Computed values

GaN (wurtzite), Lu content 33.3% of cation sites, (0001) film, +3% biaxial strain, one Ga$_{32}$Lu$_{16}$N$_{48}$ SQS; r2SCAN+rVV10 (remark: not checked against measurements); ε$_{11}$^S (static, ⊥ c): 11.37; ε$_{zz}$ (static, z ∥ c) at constant strain: 15.29
Ge, vacancy-F pair (V$_{Ge}$–F$_{i}$), M$_{tot}$ = 1 μ_B at q = 0, M$_{tot}$ = 2 μ_B at q = -1; HSE06 + one-dimensional multiphonon theory (remark: the spin is unsure; from an extrapolated curve; other routes probably dominate; such values missed their lab check badly, and real capture can be far faster); direct multiphonon hole capture cross-section at 150 K, charge state -1: 1.1e-17 cm²; direct multiphonon hole capture cross-section at 450 K, charge state -1: 3.1e-15 cm²; direct multiphonon hole capture coefficient at 300 K for the defect in charge state -1: 1.2e-08 cm³/s; local Arrhenius activation energy of the cross-section for capturing a hole at charge -1, near 300 K: 0.12 eV
single Cu adatom on Cu(110) under 1.5% biaxial tensile strain; r2SCAN+rVV10; shortest interatomic distance to Cu at the top of the lowest hopping barrier: 2.30 Å; height above the topmost atom of the clean surface at the saddle point of the lowest-barrier hop: 1.06 Å; Bader charge at the saddle point of the lowest-barrier hop: 0.01 e; abs(μ$_{spin}$) on the adatom (Hirshfeld, easiest-hop saddle): 0.00 μ_B
one Ru atom on substrate-free monolayer 1H-MoTe$_{2}$ with an isolated O_Te point defect in the top Te sublayer; HSE06+rVV10 on r2SCAN+rVV10 geometries (remark: not checked against measurements; a trap on the path costs more to leave; from below, a trap on the path costs more to leave; assumes that the spin changes freely); E$_{b}$(top→bottom) through the sheet, referenced to the landing site: 1.57 eV; crossing barrier from the lower face to the upper face, with the landed adatom as initial state: 0.40 eV
amorphous ternary oxide containing indium and gallium in a mole ratio of 1 to 5, In atom (bonded to 5 O; 2.95 Å from the defect) at an O vacancy holding two H (charge 0; as two H on metals; the missing O was bonded to 3 Ga; nearest metals Ga at 2.0 Å, Ga at 2.0 Å, Ga at 2.5 Å, Ga at 3.2 Å and Ga at 3.6 Å); HSE06 on r2SCAN geometries (remark: such values missed their lab check, which had only other elements; a learned potential made the glass); indium-115 quadrupolar coupling C_Q: 261 MHz
gaseous SnCl4(py)⁺, doublet, in loosely held pieces, cation of: tetrachloro(pyridine)tin; ωB97X-D3(BJ) (remark: DFT may falsely share the charge between the ion's pieces); Sn partial atomic charge (Hirshfeld): 0.59 e; algebraically smallest Hirshfeld charge of an individual chlorine atom: -0.10 e; highest net charge on an individual chlorine atom from Hirshfeld population analysis: -0.01 e; Hirshfeld ρ$_{s}$(Sn): 0.01; minimum stockholder (Hirshfeld) spin population at an individual Cl atom: 0.00; most positive spin population of an individual chlorine atom from Hirshfeld analysis: 0.28
gas-phase reaction Be(OiPr)2 → BeH(OiPr) + Me2CO; transition-state theory on CCSD(T)//PBE0-D3(BJ) (remark: not checked against measurements; the saddle lies below the separated products); base-10 logarithm of the high-pressure limiting rate constant (in s⁻¹) at 200 °C: -5.9; base-10 logarithm of the high-pressure limiting rate constant (in s⁻¹) at 300 °C: -2.5; base-10 logarithm of the high-pressure limiting rate constant (in s⁻¹) at 400 °C: -0.1
clean (0001) surface of ruthenium, (cyclopentadienyl)trimethoxohafnium adsorbed on a full inhibitor layer of butanethiol (bound by BuSH → C4H9S* + ½ H2; 5.7 per nm²), in-plane cell area 1.57 nm²; optB88-vdW//r2SCAN+rVV10 (remark: not checked against measurements); molecular ΔE$_{ads}$ (negative for binding): -0.71 eV